DFT results

bare TiN(100) surface, reaction [C8H17O3P]H* + MoCl5 → [C8H17O3P]MoCl4* + HCl at a full inhibitor layer of octylphosphonic acid (bound by OctPO3H2 → PC8H18O3* + ½ H2; 5.0 per nm²), less one molecule per cell,, in-plane cell area 1.78 nm², pressure of the gas 10 Pa by transition-state theory on optB88-vdW//r2SCAN+rVV10 (remark: not checked against measurements; an unconfirmed saddle; each molecule is taken to wait as the bound ion; the adsorbed precursor is ionized, so this holds only at about one per cell; with estimated vibrations) → Arrhenius activation energy at 400 °C, relative to the adsorbed state 1.68 eV, log10 of the surface reaction rate constant relative to the adsorbed state, k in s⁻¹, T = 400 °C -1.8
a-HfO₂ (F coverage: 6.7 nm⁻²), reaction [C4H9S]* + MoO2Cl2 → Cl* + [C4H9S]MoO2Cl at a full inhibitor layer of butanethiol (bound by BuSH + F* → C4H9S* + HF; 4.2 per nm²), less one molecule per cell,, supercell area of 1.19 nm² by rev-vdW-DF2//r2SCAN+rVV10 (remark: not checked against measurements; from a constrained structure, not a true saddle; one patch of a glass that a learned potential made; the slab has a lower form; the true top may be higher) → ΔE_TS (vs. separated reactants) -0.22 eV, activation energy from the adsorbed state 0.60 eV
bare Ir(111) surface, reaction Ru(tmm)(CO)3 → C7H5O3Ru* + H* (by C-H scission; Ru(tmm)(CO)3 = tricarbonyl(trimethylenemethane)ruthenium) at a full inhibitor layer of aniline (bound by aniline → aniline*; 1.3 per nm²), in-plane cell area 1.59 nm², pressure of the gas 10 Pa by transition-state theory on rev-vdW-DF2//r2SCAN+rVV10 (remark: not checked against measurements; other bonds change too; with estimated vibrations) → log10 of the net rate per site in s⁻¹ at 150 °C, for this reaction in the absence of competing ones 4.2, log10 of the net rate per site in s⁻¹ at 250 °C, for this reaction in the absence of competing ones 4.2, log10 of the net rate per site in s⁻¹ at 350 °C, for this reaction in the absence of competing ones 4.1
Si0.5Ge0.5(100), with OH on each dimer's Si and H on its Ge, on alternate sides of the row versus methylated amorphous SiO2 (a model of SiOCH), with 2.8 Si-CH3 and 1.4 OH per nm², initial uptake of bis(ethylcyclopentadienyl)ruthenium with no inhibitor, precursor at 10 Pa by transition-state theory on rev-vdW-DF2//r2SCAN+rVV10 (no better than guessing on published processes) (remark: this method missed its lab check on sticking probabilities; first steps on ideal surfaces, not a film's selectivity; one patch of a glass that a learned potential made; the limits are for a further step that takes 1 s or no time; the slab may have a lower form; this approach missed its lab check on selectivity; uptake on SiOCH may be too high; uptake on hydroxylated SiGe may be too high) → lower limit of log10 of the uptake rate on hydroxylated SiGe over that on SiOCH (150 °C) 0.4, upper limit of log10 of the uptake rate on hydroxylated SiGe over that on SiOCH (150 °C) 3.4
a-SiO₂ slab with 4.1 surface OH per nm², reaction O-H* + Ir(MeCp)(chd) → O-Ir(MeCp)(chd·H)* (Ir(MeCp)(chd) = (1,3-cyclohexadiene)(methylcyclopentadienyl)iridium), in-plane cell area 1.45 nm², pressure of the gas 10 Pa by transition-state theory on optB88-vdW//r2SCAN+rVV10 (remark: r2SCAN+rVV10 missed its lab check on sticking probabilities; one patch of a glass that a learned potential made; the saddle may be that of another motion; the slab has a lower form; with estimated vibrations) → log10 of the surface reaction rate constant relative to the adsorbed state, k in s⁻¹, T = 250 °C 4.9
amorphous WO3 with 4.1 OH per nm² (a model of tungsten's native oxide), carrying the product of O-H* + MoCp2H2 → O-MoH2(C5H5)* + CpH, reaction MoH2(C5H5)* + H2 → MoH3(C5H5)* + H* (with that H on an atom that held the fragment), in-plane cell area 1.46 nm², pressure of the gas 10 Pa by transition-state theory on HSE06-D3(BJ)//r2SCAN+rVV10 (remark: not checked against measurements; a higher saddle may lie on the way; an unconfirmed saddle; its electronic state is in doubt; one patch of a glass that a learned potential made; the product can fall back, so it assumes a further step that takes 1 s) → log10 of the net rate per site in s⁻¹ at 150 °C, for this reaction in the absence of competing ones -6.2, log10 of the net rate per site in s⁻¹ at 250 °C, for this reaction in the absence of competing ones -6.4, log10 of the net rate per site in s⁻¹ at 350 °C, for this reaction in the absence of competing ones -7.0, log10 of the net rate per site in s⁻¹ at 450 °C, for this reaction in the absence of competing ones -7.5
a-Al₂O₃ slab with 7.2 surface OH per nm², reaction O-H* + MoF6 → O-MoF5* + HF at a full inhibitor layer of butylphosphonic acid (bound by BuPO3H2 + OH* → PC4H10O3* + H2O; 5.4 per nm²), supercell area of 1.11 nm² by optB88-vdW//r2SCAN+rVV10 (remark: not checked against measurements; from a constrained structure, not a true saddle; one patch of a glass that a learned potential made; the reference layer relaxed to a lower form; the slab has a lower form) → shift of the transition-state energy by the inhibitor, inhibited less uninhibited surface, each at its best site 5.43 eV
hydroxylated wurtzite ZnO(0001) (5.6 bridging OH/nm²), reaction MoO2Cl2 → MoO2Cl* + Cl* at a full inhibitor layer of (dimethylamino)trimethylsilane (bound by SiMe3(NMe2) + H* → SiC3H9* + C2H7N; 2.8 per nm²), less one molecule per cell,, in-plane cell area 1.44 nm², pressure of the gas 10 Pa by transition-state theory on rev-vdW-DF2//r2SCAN+rVV10 (remark: not checked against measurements; the polar slab has an unscreened field; with estimated vibrations) → Arrhenius activation energy at 400 °C, relative to the adsorbed state 0.49 eV, log10 of the surface reaction rate constant relative to the adsorbed state, k in s⁻¹, T = 400 °C 9.5, lg(k_rev/s⁻¹), T = 400 °C 6.8, log₁₀ of the forward reaction rate per surface site (s⁻¹) at 400 °C, back reaction ignored 4.2
bare Ru(0001) surface, reaction Ru(EtCp)2 → C14H17Ru* + H* (by C-H scission; Ru(EtCp)2 = bis(ethylcyclopentadienyl)ruthenium) at a full inhibitor layer of 1-hexene (bound by BuCHCH2 → C6H11* + ½ H2; 4.4 per nm²), in-plane cell area 1.57 nm², pressure of the gas 10 Pa by transition-state theory on r2SCAN+rVV10 (remark: not checked against measurements; assumes that the H is carried off; with estimated vibrations) → log10 of the net rate per site in s⁻¹ at 150 °C, for this reaction in the absence of competing ones -13.1, log10 of the net rate per site in s⁻¹ at 250 °C, for this reaction in the absence of competing ones -11.0, log10 of the net rate per site in s⁻¹ at 350 °C, for this reaction in the absence of competing ones -9.4
bare Mo(110), MoF6 adsorbed on a full inhibitor layer of pyridine (bound by pyridine → C5H4N* + ½ H2; 4.6 per nm²), 1.54 nm² cell, gas at 10 Pa by transition-state theory on rev-vdW-DF2//r2SCAN+rVV10 (remark: not checked against measurements; each molecule is taken to wait as the bound ion; the adsorbed precursor is ionized, so this holds only at about one per cell; with estimated vibrations) → lg θ_eq for molecular adsorption at 400 °C, with no reactions considered 0.0
(2×1)-reconstructed Ge(100) with each dimer atom capped by a single H compared with amorphous HfO₂ bearing 6.7 OH/nm², initial uptake of tetrakis(dimethylamido)hafnium with no inhibitor, at 10 Pa precursor by transition-state theory on rev-vdW-DF2//r2SCAN+rVV10 (no better than guessing on published processes) (remark: this method missed its lab check on sticking probabilities; first steps on ideal surfaces, not a film's selectivity; one patch of a glass that a learned potential made; this approach missed its lab check on selectivity) → log10 of the ratio of the uptake rate on H-terminated Ge to that on HfO₂ at 150 °C -2.9, log10 of the ratio of the uptake rate on H-terminated Ge to that on HfO₂ at 250 °C -3.6, log10 of the ratio of the uptake rate on H-terminated Ge to that on HfO₂ at 350 °C -3.9
bare Cu(111) surface, reaction [C6H6N]* + CoCp(CO)2 → C5H5* + [C6H6N]Co(CO)2 (CoCp(CO)2 = dicarbonyl(cyclopentadienyl)cobalt) at a full inhibitor layer of aniline (bound by aniline → C6H6N* + ½ H2; 5.4 per nm²), less one molecule per cell,, supercell area of 1.48 nm² by optB88-vdW//r2SCAN+rVV10 (remark: not checked against measurements; a higher saddle may lie on the way; a lower path may exist; an inhibitor lifts off the surface, over an unknown barrier; from a constrained structure, not a true saddle) → ΔE_TS (vs. separated reactants) 2.15 eV, activation energy from the adsorbed state 2.74 eV